Calculated properties

Sc3Sb2 (Pnma) by r2SCAN meta-GGA => nearest neighbours (Sc–Sb) 2.90 Å
UPr3O6Cl3 (P63/m, no. 176) by r2SCAN meta-GGA => shear modulus 46.0 GPa, Young's modulus 118 GPa, Poisson ratio 0.28, density 6.60 g/cm³, hydrostatic bulk modulus 90.5 GPa, universal anisotropy index 0.23
ScZnRbF6 (Imma, no. 74) by r2SCAN meta-GGA => electrons per atom (filled shells, Rb 4p) 6.0, band centre from the valence band top (filled shells, Rb 4p) -8.85 eV, electrons per atom (filled shells, Zn 3d) 10, band centre from the valence band top (filled shells, Zn 3d) -2.89 eV, electrons per atom (filled shells, Sc 3d) 1.0, band centre from the valence band top (filled shells, Sc 3d) -3.77 eV
NpLa2Rb3Se6 (C2/m, no. 12) by r²SCAN+rVV10 => sizes of spin moments (with spin-orbit coupling, Np) 3.62 μB, net spin moment (with spin-orbit coupling) 3.88 μB per formula unit